Within DFT-PBEsol, Se substituting for B (9-fold site) in Ta3B4 in Immm (1 in 20) is found to have a density of states within about 0.4 eV of the Fermi level of 0.311 states/eV per atom. Within DFT-PBEsol, Mn substituting for Fe (site 1 of 3) in Fe3Co2Ni3 in P3m1 (16.7% Mn) is found to have a density of states within about 0.4 eV of the Fermi level of 1.264 states/eV per atom, a spin polarisation near the Fermi level of -21.11 %, a net spin moment of the cell of 19.77 μB and a largest spin moment on one atom of 2.349 μB. A neutral Ta-on-Nb antisite (site 1 of 3) in Hf4TaNb3N8 in Pm (32-atom cell) was studied in hybrid DFT (HSE06), where its density of states within about 0.4 eV of the Fermi level equals 0.180 states/eV per atom. Within DFT-PBEsol, scandium substituting for nickel in dinickel boride in I4/mcm (1 in 16) is found to have a density of states within about 0.4 eV of the Fermi level of 0.564 states/eV per atom. Al₃BaPt₂Sr in Cm was studied in DFT (r2SCAN), where its density of states within about 0.4 eV of the Fermi level equals 0.453 states/eV per atom, its shear modulus (Hill average) equals 34.02 GPa, its Young's modulus (Hill average) equals 88.02 GPa, its energy of mixing from Sr2Pt2Al3 and Ba2Pt2Al3 in the C2/m structure equals 14.25 meV/atom, its Poisson's ratio (Hill average) equals 0.293 and its longitudinal speed of sound in a polycrystal equals 4.046 km/s. Tantalum substituting for tungsten in Al₅NbTiW in P4/mmm (1 in 4) was studied in DFT-PBEsol, where its density of states within about 0.4 eV of the Fermi level equals 0.526 states/eV per atom. Within DFT (LDA), As₂Hf₆Mn in P6̄2m is found to have a density of states within about 0.4 eV of the Fermi level of 0.832 states/eV per atom, a spin polarisation near the Fermi level of -0.35 % and a largest spin moment on one atom of 0.376 μB. Ti substituting for V (site 1 of 2) in V4MoRh5 in P4/mmm (25% Ti) was studied in DFT-PBEsol, where its density of states within about 0.4 eV of the Fermi level equals 1.025 states/eV per atom. perovskite calcium ruthenium trioxide was studied in DFT (r2SCAN), where its density of states within about 0.4 eV of the Fermi level equals 0.787 states/eV per atom. Nickel substituting for cobalt in CoInSb in F4̄3m (1 in 8) was studied in GAM, where its density of states within about 0.4 eV of the Fermi level equals 0.678 states/eV per atom. Within r²SCAN+D3(BJ), MgZrPdAg in F-43m is found to have a density of states within about 0.4 eV of the Fermi level of 0.634 states/eV per atom. Lithium substituting for silver in AgNb₆Pt in Pm3̄ (1 in 4) was studied in DFT-PBEsol, where its density of states within about 0.4 eV of the Fermi level equals 1.020 states/eV per atom. Within WC, Au₂Ca₅ in P1̄ is found to have a density of states within about 0.4 eV of the Fermi level of 0.810 states/eV per atom. Within BEEF-vdW, Co5MoSi4 in P4/mmm is found to have a density of states within about 0.4 eV of the Fermi level of 0.636 states/eV per atom, a spin polarisation near the Fermi level of -1.02 % and a largest spin moment on one atom of 0.529 μB. Within hybrid DFT (HSE06), In substituting for Sn in Zr3Nb2Sn3 in P63/mcm (1 in 12) is found to have a density of states within about 0.4 eV of the Fermi level of 0.500 states/eV per atom. Within HISS, Pt4Cu3 in R3 is found to have a density of states within about 0.4 eV of the Fermi level of 0.437 states/eV per atom. Within DFT (LDA), a neutral C vacancy (site 1 of 4) in NbTi5C6 in P2/m (24-atom cell) is found to have a density of states within about 0.4 eV of the Fermi level of 0.286 states/eV per atom. Within DFT (r2SCAN), CrPd₆Pt in P4/mmm is found to have a density of states within about 0.4 eV of the Fermi level of 1.242 states/eV per atom, a spin polarisation near the Fermi level of 40.08 % and a largest spin moment on one atom of 3.438 μB. Cesium substituting for barium (12-fold site) in Ba₂InSr in P4mm (1 in 16) was studied in HISS, where its density of states within about 0.4 eV of the Fermi level equals 0.973 states/eV per atom. A neutral silver-on-gold antisite (5-fold site) in AgAu₃La₂Si₄ in P4̄m2 (30-atom cell) was studied in hybrid DFT (HSE06), where its density of states within about 0.4 eV of the Fermi level equals 0.264 states/eV per atom. Within DFT (r2SCAN), gold substituting for iron in FePt₃ in P4/mmm (1 in 8) is found to have a density of states within about 0.4 eV of the Fermi level of 0.756 states/eV per atom, a spin polarisation near the Fermi level of -0.55 %, a net spin moment of the cell of 5.272 μB and a largest spin moment on one atom of 3.624 μB. Within DFT (r2SCAN), a neutral arsenic monovacancy (site 3 of 4) in As₄BGa₃ in P3m1 (32-atom cell) is found to have a density of states within about 0.4 eV of the Fermi level of 0.088 states/eV per atom. Rh₂₅Zr₂ in Immm (close pair) was studied in hybrid DFT (HSE06), where its density of states within about 0.4 eV of the Fermi level equals 0.847 states/eV per atom. Within r²SCAN+D3(BJ)-ATM+SOC, calcium substituting for strontium in Ga₂MgPtSr in C2 (1 in 5) is found to have a density of states within about 0.4 eV of the Fermi level of 0.466 states/eV per atom. A neutral copper-on-tellurium antisite (next to 2 Co and 2 Cu) in Co₃Cu₃Te₈ in R3̄m (28-atom cell) was studied in DFT-PBEsol, where its density of states within about 0.4 eV of the Fermi level equals 0.505 states/eV per atom. Pd2Cd3In3 in Amm2 was studied in N12 (remark: doubtful: it relaxed to a cell whose proportions differ from the given one's by over 8%), where its density of states within about 0.4 eV of the Fermi level equals 0.309 states/eV per atom and its energy of mixing from PdIn3 and PdCd3 in the Cmcm structure equals -27.32 meV/atom. Within DFT (r2SCAN), HfP₃Rh₆Si in P6̄ is found to have a density of states within about 0.4 eV of the Fermi level of 0.430 states/eV per atom. A neutral Pd vacancy (next to 4 Al and 8 Pd) in MoPd6Al in P4/mmm (32-atom cell) was studied in hybrid DFT (HSE06), where its density of states within about 0.4 eV of the Fermi level equals 0.324 states/eV per atom, its spin polarisation near the Fermi level equals 49.47 %, its net spin moment of the cell equals 6.616 μB and its largest spin moment on one atom equals 1.511 μB. Within DFT (r2SCAN), a neutral tellurium monovacancy (site 1 of 2) in Pd₃RhTe₆ in R3 (30-atom cell) is found to have a density of states within about 0.4 eV of the Fermi level of 0.535 states/eV per atom. Within HSEsol, Ba₃Hf₂O₉Sc in P3̄m1 is found to have a density of states within about 0.4 eV of the Fermi level of 0.478 states/eV per atom. Al₄Ga₂Ti₉ in Cm was studied in DFT-PBEsol, where its density of states within about 0.4 eV of the Fermi level equals 0.934 states/eV per atom, its spin polarisation near the Fermi level equals -1.04 %, its largest spin moment on one atom equals 0.375 μB and its energy of mixing from Ti3Al2 and Ti3Ga2 in the R-3m structure equals 0.102 meV/atom. Within HISS, tin substituting for antimony in Ga₂Hf₅Sb in Fmmm (1 in 4) is found to have a density of states within about 0.4 eV of the Fermi level of 0.750 states/eV per atom.